According to r2SCAN shifted to the HSE06 gap, Li4ZnN3H3 (space group Imm2) has a refractive index n (λ → ∞) of 1.91, a clamped-ion dielectric permittivity ε(∞) of 3.63, a RI at 589 nm of 1.95, a long-wavelength refractive-index anisotropy of 0.097, a birefringence at a wavelength of 589 nm of 0.129 and an Abbe number V_d of 25.
At the r2SCAN+rVV10 shifted to the HSE06 gap level, K4CdBr6 (space group R-3c) shows a refractive index n (λ → ∞) of 1.73, a clamped-ion dielectric permittivity ε(∞) of 3.00, a RI at 589 nm of 1.77, a long-wavelength refractive-index anisotropy of 0.000, a birefringence at a wavelength of 589 nm of 0.001 and an Abbe number V_d of 31.
At the r2SCAN+U+rVV10 shifted to the HSE06 gap level, Ni2MnCl6 (space group C2/m) shows a refractive index n (λ → ∞) of 1.88, a clamped-ion dielectric permittivity ε(∞) of 3.53, a RI at 589 nm of 1.92, a long-wavelength refractive-index anisotropy of 0.062, a birefringence at a wavelength of 589 nm of 0.069 and an Abbe number V_d of 34.
According to r2SCAN+rVV10 shifted to the HSE06 gap, Pd(BF4)F (space group C2/c) has a refractive index n (λ → ∞) of 1.61, a clamped-ion dielectric permittivity ε(∞) of 2.60, a RI at 589 nm of 1.65, a long-wavelength refractive-index anisotropy of 0.322, a birefringence at a wavelength of 589 nm of 0.396 and an Abbe number V_d of 16.
According to r2SCAN+rVV10 shifted to the HSE06 gap, C16H19BrO3 (space group P-1) has a refractive index n (λ → ∞) of 1.71, a clamped-ion dielectric permittivity ε(∞) of 2.93, a RI at 589 nm of 1.75, a long-wavelength refractive-index anisotropy of 0.255, a birefringence at a wavelength of 589 nm of 0.293 and an Abbe number V_d of 29.
According to r2SCAN shifted to the HSE06 gap, K3Sc(PO4)2 (space group P-3) has a refractive index n (λ → ∞) of 1.63, a clamped-ion dielectric permittivity ε(∞) of 2.65, a RI at 589 nm of 1.64, a long-wavelength refractive-index anisotropy of 0.014, a birefringence at a wavelength of 589 nm of 0.015 and an Abbe number V_d of 61.
According to r2SCAN+rVV10 shifted to the HSE06 gap, NaAlGeSe3 (space group P21/m) has a refractive index n (λ → ∞) of 2.80, a clamped-ion dielectric permittivity ε(∞) of 7.83, a RI at 589 nm of 3.18, a long-wavelength refractive-index anisotropy of 0.468, a birefringence at a wavelength of 589 nm of 1.009 and a direct absorption edge (α = 1 μm⁻¹) of 1.82 eV.
According to r2SCAN+rVV10 shifted to the HSE06 gap, C14H12N6O6Zn (space group P2_1/c) has a refractive index n (λ → ∞) of 1.87, a clamped-ion dielectric permittivity ε(∞) of 3.49, a RI at 589 nm of 1.95, a long-wavelength refractive-index anisotropy of 0.310, a birefringence at a wavelength of 589 nm of 0.358 and an Abbe number V_d of 12.
At the r2SCAN shifted to the HSE06 gap level, Pu(PO4)F (space group Pnma) shows a refractive index n (λ → ∞) of 1.85, a clamped-ion dielectric permittivity ε(∞) of 3.42, a RI at 589 nm of 1.91, a long-wavelength refractive-index anisotropy of 0.098, a birefringence at a wavelength of 589 nm of 0.123 and an Abbe number V_d of 14.
According to r2SCAN shifted to the HSE06 gap+SOC, K3LaBi2S6 (space group C2/m) has a refractive index n (λ → ∞) of 2.59, a clamped-ion dielectric permittivity ε(∞) of 6.71, a RI at 589 nm of 2.92, a long-wavelength refractive-index anisotropy of 0.232, a birefringence at a wavelength of 589 nm of 0.368 and a direct absorption edge (α = 1 μm⁻¹) of 2.56 eV.
At the r2SCAN shifted to the HSE06 gap level, Li6NI2Br (space group I4/m) shows a refractive index n (λ → ∞) of 1.98, a clamped-ion dielectric permittivity ε(∞) of 3.92, a RI at 589 nm of 2.05, a long-wavelength refractive-index anisotropy of 0.006, a birefringence at a wavelength of 589 nm of 0.005 and an Abbe number V_d of 18.
At the r2SCAN shifted to the HSE06 gap level, CsBa2PuO6 (space group P21/c) shows a refractive index n (λ → ∞) of 2.01, a clamped-ion dielectric permittivity ε(∞) of 4.04, a RI at 589 nm of 2.09, a long-wavelength refractive-index anisotropy of 0.032, a birefringence at a wavelength of 589 nm of 0.031 and an Abbe number V_d of 16.
At the r2SCAN+rVV10 shifted to the HSE06 gap level, Tl4CePm3S8 (space group R-3m) shows a refractive index n (λ → ∞) of 2.41, a clamped-ion dielectric permittivity ε(∞) of 5.83, a RI at 589 nm of 2.53, a long-wavelength refractive-index anisotropy of 0.023, a birefringence at a wavelength of 589 nm of 0.022 and a direct absorption edge (α = 1 μm⁻¹) of 4.07 eV.
At the r2SCAN+rVV10 shifted to the HSE06 gap level, C12H12O6P2Pb (space group C2/c) shows a refractive index n (λ → ∞) of 1.78, a clamped-ion dielectric permittivity ε(∞) of 3.16, a RI at 589 nm of 1.82, a long-wavelength refractive-index anisotropy of 0.172, a birefringence at a wavelength of 589 nm of 0.196 and an Abbe number V_d of 28.
According to r2SCAN+rVV10 shifted to the HSE06 gap, RbNa2PS4 (space group P-42_1c) has a refractive index n (λ → ∞) of 1.98, a clamped-ion dielectric permittivity ε(∞) of 3.92, a RI at 589 nm of 2.04, a long-wavelength refractive-index anisotropy of 0.027, a birefringence at a wavelength of 589 nm of 0.030 and an Abbe number V_d of 24.
According to r2SCAN+rVV10 shifted to the HSE06 gap, TlBa2DyS5 (space group Cmc21) has a refractive index n (λ → ∞) of 2.48, a clamped-ion dielectric permittivity ε(∞) of 6.14, a RI at 589 nm of 2.72, a long-wavelength refractive-index anisotropy of 0.123, a birefringence at a wavelength of 589 nm of 0.274 and a direct absorption edge (α = 1 μm⁻¹) of 1.73 eV.
According to r2SCAN+rVV10 shifted to the HSE06 gap, C16H13CuIN2P (space group P-1) has a refractive index n (λ → ∞) of 1.92, a clamped-ion dielectric permittivity ε(∞) of 3.68, a RI at 589 nm of 2.01, a long-wavelength refractive-index anisotropy of 0.167, a birefringence at a wavelength of 589 nm of 0.176 and an Abbe number V_d of 12.
According to r2SCAN+rVV10 shifted to the HSE06 gap, InGaS3 (space group C2/m) has a refractive index n (λ → ∞) of 2.49, a clamped-ion dielectric permittivity ε(∞) of 6.20, a RI at 589 nm of 2.69, a long-wavelength refractive-index anisotropy of 0.199, a birefringence at a wavelength of 589 nm of 0.241 and a direct absorption edge (α = 1 μm⁻¹) of 2.46 eV.
At the r2SCAN shifted to the HSE06 gap level, LiMo2O5(AsO4) (space group Pmmn) shows a refractive index n (λ → ∞) of 1.94, a clamped-ion dielectric permittivity ε(∞) of 3.74, a RI at 589 nm of 1.99, a long-wavelength refractive-index anisotropy of 0.187, a birefringence at a wavelength of 589 nm of 0.202 and an Abbe number V_d of 26.
According to r2SCAN shifted to the HSE06 gap, SrCeS3 (space group Pnma) has a refractive index n (λ → ∞) of 2.77, a clamped-ion dielectric permittivity ε(∞) of 7.70, a RI at 589 nm of 3.45, a long-wavelength refractive-index anisotropy of 0.090, a birefringence at a wavelength of 589 nm of 0.302 and a direct absorption edge (α = 1 μm⁻¹) of 1.74 eV.
According to r2SCAN shifted to the HSE06 gap, Na3LiZr2Se6 (space group C2/m) has a refractive index n (λ → ∞) of 2.63, a clamped-ion dielectric permittivity ε(∞) of 6.94, a RI at 589 nm of 3.07, a long-wavelength refractive-index anisotropy of 0.227, a birefringence at a wavelength of 589 nm of 0.463 and a direct absorption edge (α = 1 μm⁻¹) of 2.50 eV.
According to r2SCAN+rVV10 shifted to the HSE06 gap, lithium yttrium borohydride (space group P-42m) has a refractive index n (λ → ∞) of 1.61, a clamped-ion dielectric permittivity ε(∞) of 2.60, a RI at 589 nm of 1.63, a long-wavelength refractive-index anisotropy of 0.040, a birefringence at a wavelength of 589 nm of 0.043 and an Abbe number V_d of 43.
At the r2SCAN shifted to the HSE06 gap level, ScAlF6 (space group Fm-3m) shows a refractive index n (λ → ∞) of 1.39, a clamped-ion dielectric permittivity ε(∞) of 1.92, a RI at 589 nm of 1.39, an Abbe number V_d of 95, a direct absorption edge (α = 1 μm⁻¹) of 9.24 eV and a calculated onset–gap separation (E_onset − E_gap) of 0.02 eV.
At the r2SCAN+U shifted to the HSE06 gap level, KGdCoO3 (space group Cmcm) shows a refractive index n (λ → ∞) of 1.86, a clamped-ion dielectric permittivity ε(∞) of 3.47, a RI at 589 nm of 1.93, a long-wavelength refractive-index anisotropy of 0.150, a birefringence at a wavelength of 589 nm of 0.214 and a direct absorption edge (α = 1 μm⁻¹) of 2.40 eV.